* Pt2Al3 (No. 164), -2.4% axial strain in the [0001] direction: WC average DOS within approximately ±0.2 eV of the Fermi level 0.182 states/eV per atom
* Au2Ag2Ga (No. 127), -3% axial strain in the [110] direction: TASK average DOS within approximately ±0.2 eV of the Fermi level 0.276 states/eV per atom
* Mg2LaSmCu4 (No. 187), +1% axial strain in the [0001] direction: DFT (LDA) average DOS within approximately ±0.2 eV of the Fermi level 2.110 states/eV per atom, spin polarisation in the vicinity of the Fermi level 73.23 %, maximum site-projected spin moment 5.546 μ_B
* Ir7Ge (No. 225): LAK average DOS within approximately ±0.2 eV of the Fermi level 0.636 states/eV per atom
* rutile tungsten(IV) oxide (No. 136), +0.5% isotropic strain within the (100) plane: DFT (r2SCAN) average DOS within approximately ±0.2 eV of the Fermi level 0.303 states/eV per atom, energy difference ΔE with respect to the unstrained lattice 0.576 meV/atom, mean in-plane stress σ∥ (positive = tensile) 1.872 GPa
* WRu2Pt (No. 38), -1% isotropic strain within the (001) plane: DFT (r2SCAN) average DOS within approximately ±0.2 eV of the Fermi level 0.692 states/eV per atom, energy difference ΔE with respect to the unstrained lattice 4.513 meV/atom, mean in-plane stress σ∥ (positive = tensile) -5.019 GPa
* Zr2Ti2Hg (No. 65): DFT (LDA) average DOS within approximately ±0.2 eV of the Fermi level 1.238 states/eV per atom
* CrCu5 (No. 65), in the unit cell of CrPt5: DFT (r2SCAN) average DOS within approximately ±0.2 eV of the Fermi level 0.365 states/eV per atom, spin polarisation in the vicinity of the Fermi level -9.34 %, maximum site-projected spin moment 3.877 μ_B
* La3Cd4 (Immm), on the lattice of La3Ga4: SOGGA average DOS within approximately ±0.2 eV of the Fermi level 1.453 states/eV per atom
* UAgGa (No. 194): hybrid DFT (HSE06) average DOS within approximately ±0.2 eV of the Fermi level 0.334 states/eV per atom, spin polarisation in the vicinity of the Fermi level 0.18 %, maximum site-projected spin moment 2.585 μ_B
* V5Al2C3 (No. 166), shear strain of +3% between the [1-100] and [11-20] directions: DFT (r2SCAN) average DOS within approximately ±0.2 eV of the Fermi level 0.500 states/eV per atom, energy difference ΔE with respect to the unstrained lattice 4.802 meV/atom, shear stress 4.526 GPa
* Co2Cu7 (No. 162), in the unit cell of Co2Pt7: DFT-PBEsol average DOS within approximately ±0.2 eV of the Fermi level 0.680 states/eV per atom, spin polarisation in the vicinity of the Fermi level -48.41 %, maximum site-projected spin moment 1.789 μ_B, orbital magnetic moment μL of the most magnetic species 0.139 μ_B
* Hf3Zr3GeSi2 (P-62m): DFT (LDA) (remark: doubtful) average DOS within approximately ±0.2 eV of the Fermi level 0.617 states/eV per atom
* CrRh3 (No. 221): DFT (r2SCAN) average DOS within approximately ±0.2 eV of the Fermi level 0.990 states/eV per atom, ⟨vF⟩ 5.078 10⁵ m/s, spin polarisation in the vicinity of the Fermi level 23.36 %, maximum site-projected spin moment 2.880 μ_B
* GdMnRuGe2 (I-4m2): SOGGA11 average DOS within approximately ±0.2 eV of the Fermi level 0.406 states/eV per atom, spin polarisation in the vicinity of the Fermi level -26.42 %, maximum site-projected spin moment 6.806 μ_B
* YGeSi (No. 63): HISS average DOS within approximately ±0.2 eV of the Fermi level 0.325 states/eV per atom
* Nb5Mo (No. 164): DFT (r2SCAN) average DOS within approximately ±0.2 eV of the Fermi level 1.209 states/eV per atom, arithmetic mean of the Voigt and Reuss shear moduli 23.72 GPa, VRH-averaged elastic modulus E 68.28 GPa, elastic constant C11 215.3 GPa, elastic constant C12 167.9 GPa, elastic constant C13 180.3 GPa
* HfNbS3Te (P3m1): MS-PBEl (remark: doubtful) average DOS within approximately ±0.2 eV of the Fermi level 0.527 states/eV per atom
* Ti3FeTe6 (No. 148): DFT-PBEsol average DOS within approximately ±0.2 eV of the Fermi level 0.658 states/eV per atom
* CoInNi4 (No. 6): DFT-PBEsol average DOS within approximately ±0.2 eV of the Fermi level 1.257 states/eV per atom, spin polarisation in the vicinity of the Fermi level -63.43 %, maximum site-projected spin moment 1.601 μ_B
* Co2NiPt2 (No. 160), in the unit cell of Co2NiAl2: DFT (LDA) average DOS within approximately ±0.2 eV of the Fermi level 1.897 states/eV per atom, spin polarisation in the vicinity of the Fermi level -53.75 %, maximum site-projected spin moment 1.657 μ_B
* Cd3PbS4 (Pm-3m): rSCAN average DOS within approximately ±0.2 eV of the Fermi level 0.108 states/eV per atom
* MnCu4Zn5 (No. 123): PBEsol+SOC average DOS within approximately ±0.2 eV of the Fermi level 0.332 states/eV per atom, maximum site-projected spin moment 2.650 μ_B, magnitude of the largest atomic orbital magnetic moment 0.013 μ_B
* HgInPTe (No. 160): PBEsol+D3(BJ) average DOS within approximately ±0.2 eV of the Fermi level 0.044 states/eV per atom
* Cs2RbAgF6 (Fm-3m): MS-B86bl (remark: doubtful: the average over energy may be far from the value at the Fermi level itself, and can even change the other way) average DOS within approximately ±0.2 eV of the Fermi level 1.060 states/eV per atom
* Au3Ni4In2 (C2/m), +2% biaxial strain in the (001) plane, other dimensions held: r²SCAN+SOC average DOS within approximately ±0.2 eV of the Fermi level 0.556 states/eV per atom
* Co5NiCu4 (P3m1): v2-sregTM average DOS within approximately ±0.2 eV of the Fermi level 0.751 states/eV per atom, spin polarisation in the vicinity of the Fermi level -57.82 %, maximum site-projected spin moment 1.683 μ_B
* A15 molybdenum: DFT (r2SCAN) average DOS within approximately ±0.2 eV of the Fermi level 0.522 states/eV per atom
* TiPo (No. 194): r²SCAN+SOC (remark: doubtful: the average over energy may be far from the value at the Fermi level itself, and can even change the other way) average DOS within approximately ±0.2 eV of the Fermi level 0.687 states/eV per atom
* Sc4SbTe2Se (No. 139): DFT (r2SCAN) average DOS within approximately ±0.2 eV of the Fermi level 0.618 states/eV per atom
* Ga2Se2Te (R3m), on the lattice of Sb2Se2Te: r²SCAN+rVV10 average DOS within approximately ±0.2 eV of the Fermi level 0.338 states/eV per atom
* TiV5W2 (No. 139): DFT-PBEsol average DOS within approximately ±0.2 eV of the Fermi level 1.510 states/eV per atom, arithmetic mean of the Voigt and Reuss shear moduli 55.21 GPa, VRH-averaged elastic modulus E 152.5 GPa, elastic constant C11 313.1 GPa, elastic constant C12 165.0 GPa, elastic constant C13 163.3 GPa